DFT results

PBEsol run on SnSi4C5 [Imm2, No. 44], -0.5% biaxial strain in the (001) plane finished: a = 3.150 angstrom, lattice parameter b = 15.83 angstrom, length of lattice vector c = 4.504 angstrom, crystallographic density Dx = 4.305 g/cm^3, mean distance to the closest neighbouring atom = 1.901 angstrom, minimum first-shell distance around Sn = 2.105 angstrom
PBE run on SnC3 [P-4m2, No. 115], +1.6% uniaxial strain along [001] finished: a = 2.970 angstrom, length of lattice vector c = 4.740 angstrom, crystallographic density Dx = 6.145 g/cm^3, mean distance to the closest neighbouring atom = 1.812 angstrom, minimum first-shell distance around Sn = 2.134 angstrom, largest Sn–ligand distance in the first coordination shell = 2.134 angstrom